Computed values

HSE06 hybrid DFT run on InRhO3 (Pnma, orthorhombic), (100)-oriented surface, slab thickness = 8.1 Å finished: electron affinity = 4.30 eV
DFT-LDA run on In5N4P (R3m, rhombohedral), (11-20)-oriented surface, slab thickness = 5.4 Å finished: electron affinity = 4.75 eV
r²SCAN+D3(BJ) run on As (P-3m1), sheet, 1 layer finished: electron affinity = 3.72 eV
r2SCAN meta-GGA run on stannite Ag2CdGeSe4 (I-42m), (100) surface, 14.7 Å film finished: electron affinity = 5.23 eV
r2SCAN meta-GGA run on Ba3MgGe2 (Ibam, orthorhombic), (010)-oriented surface, slab thickness = 23.0 Å finished: electron affinity = 1.68 eV
DFT (PBEsol) run on SiSbSe3, neutral Se-on-Si antisite in a sheet, 30-atom cell (remark: doubtful) finished: electron affinity = 4.43 eV
r²SCAN+D4 run on GaAlSe3 (Cmc2_1, orthorhombic), sheet, 3 monolayers finished: electron affinity = 3.98 eV
DFT-LDA run on InGaF6 (R-3), (11-20) surface, 7.8 Å film finished: electron affinity = 6.77 eV